ωB97M-V//ωB97X-D3(BJ) predicts that the gas-phase dissociative ionization e⁻ + GaH2(OtBu) → GaH2 + OtBu⁺ (rearranged) + 2 e⁻ (remark: not checked against measurements) has a thermochemical threshold energy at 0 K of 9.86 eV.
r²SCAN-D4//ωB97X-D3(BJ) gives the gas-phase dissociative electron attachment e⁻ + ZnEt(nBu) → Zn(nBu)⁻ + C2H5 (remark: not checked against measurements) a thermochemical threshold energy at 0 K of 1.90 eV.
CCSD(T)//ωB97X-D3(BJ) gives the ionizing electron collision that splits a free LuF molecule to give F + Lu⁺ + 2e (remark: not checked against measurements) a thermochemical threshold energy at 0 K of 12.58 eV.
B2GP-PLYP-D3(BJ)//ωB97X-D3(BJ) gives the gas-phase ion-pair formation e⁻ + AsF2Br → AsFBr⁺ + F⁻ + e⁻ (remark: not checked against measurements) a thermochemical threshold energy at 0 K of 9.93 eV.
CCSD(T)//ωB97X-D3(BJ) predicts that the gas-phase dissociative electron attachment e⁻ + GeH3(OMe) → GeH3 + OCH3⁻ (remark: not checked against measurements) has a thermochemical threshold energy at 0 K of 2.24 eV.
B2GP-PLYP-D3(BJ)//ωB97X-D3(BJ) predicts that the gas-phase dissociative ionization e⁻ + Ta(NtBu)(NH2)3 → Ta(NH2)3⁺ + NtBu + 2 e⁻ (remark: not checked against measurements) has a thermochemical threshold energy at 0 K of 11.99 eV.
CCSD(T)//ωB97X-D3(BJ) predicts that the gas-phase ion-pair formation e⁻ + ScH(OMe)2 → Sc(OMe)2⁺ + H⁻ + e⁻ (remark: not checked against measurements) has a thermochemical threshold energy at 0 K of 8.13 eV.
B2GP-PLYP-D3(BJ)//ωB97X-D3(BJ) gives the gas-phase dissociative ionization e⁻ + HfCl4(OMe2) → HfCl3(OMe2)⁺ + Cl + 2 e⁻ (remark: not checked against measurements) a thermochemical threshold energy at 0 K of 10.66 eV.